Simulation summary

Within r²SCAN+rVV10, an F atom (in C2F3O2; bonded to C, and to Y of the surface) of the adsorbed product of the step OH* + CF3COOH → O2CCF3* + H2O on hydroxylated bixbyite Y2O3(111), with 3.1 bridging OH per nm² (coverage 0.52 per nm²) (remark: the product may have lower forms) is found to have a bond length d(F-C) of 1.37 Å, an adsorbate–substrate bond distance d(F–Y) of 2.63 Å and a vertical distance above the highest heavy atom of the adsorbate-free surface of 0.8 Å.

An F atom (bonded to C; one of 6 alike) of intact adsorbed hexafluoroacetylacetone (enol) on bare Cu(100) (coverage 0.99 per nm²) was studied in r²SCAN+rVV10, where its bond length d(F-C) equals 1.35 Å and its vertical distance above the highest heavy atom of the adsorbate-free surface equals 2.6 Å.

An F atom (bonded to C, and to Zr of the surface) of intact adsorbed CHF3 on bare monoclinic ZrO2(-111) (coverage 0.75 per nm²) was studied in r²SCAN+rVV10, where its bond length d(F-C) equals 1.37 Å, its adsorbate–substrate bond distance d(F–Zr) equals 2.54 Å and its vertical distance above the highest heavy atom of the adsorbate-free surface equals 1.3 Å.

Within r²SCAN+rVV10, an F atom (bonded to C, and to Si of the surface) of intact adsorbed octafluorocyclobutane on pristine (0001) facet of β-phase Si3N4 (coverage 0.67 per nm²) (remark: the surface is metastable, as it has a lower form; at best metastable, as a reacted form is lower) is found to have a bond length d(F-C) of 1.42 Å, an adsorbate–substrate bond distance d(F–Si) of 1.95 Å and a vertical distance above the highest heavy atom of the adsorbate-free surface of 1.1 Å.